Simulation summary

RuCo2PtSi8 [P2/m, #10] was studied in DFT-LDA, where its density of states within about 0.4 eV of the Fermi level equals 0.349 states/eV per atom.
HgZn3Se2Te2 [Pmm2, #25] (uniaxially strained by +1.5% along [100]) was studied in DFT (r2SCAN), where its computed smallest direct gap equals 0.842 eV.
Within DFT (PBE), BaPtF6 [R-3, #148] is found to have a density of 5.070 g/cm³, a mean distance to the nearest neighbour of 2.046 Å, a lattice constant a of 5.651 Å, a lattice constant c of 15.86 Å and a mean distance from the Pt site to its 6 nearest neighbours of 1.959 Å.
Within DFT (PBE), ScGa2AlO6 [Cm, #8] is found to have an electron effective mass of 0.35 electron masses.
Within PET-OMat-S (machine-learned potential), Ge4SeS3 [Pm-3m] (remark: without LO-TO splitting) is found to have a highest zone-center phonon of 141 cm⁻¹.
Ir2Co2P [Ccc2] was studied in DFT (PBE), where its magnetic moment equals 0.66 μB per atom.
MnFePtPd [Cmmm, #65] was studied in WC, where its magnetic moment equals 1.78 μB per atom.
Within WC, Cu2InGaO4 [P-3m1, #164] (remark: doubtful: it includes the strain energy of another functional's geometry) is found to have a formation energy of -1.19 eV per atom.
Within PET-OMat-S (machine-learned potential), CaMnPb [P4/nmm, #129] (remark: not the ground state) is found to have a formation energy of -0.11 eV per atom.
Within DFT (PBEsol), Pb4SnTe5 [I4/mmm, #139] is found to have a lowest optical phonon at the zone centre (negative if imaginary) of 13.58 cm⁻¹.
Within DFT (PBEsol), PtPdSi2 [Pmn2_1, #31] ((100) in-plane biaxial strain of +2.4%) is found to have a density of states within about 0.2 eV of the Fermi level of 0.256 states/eV per atom, an energy relative to the unstrained cell of 10.38 meV/atom and a mean in-plane stress, positive in tension of 4.497 GPa.
Cs2LaV2O7 [P-1] was studied in PBE+U, where its formation energy equals -2.66 eV per atom.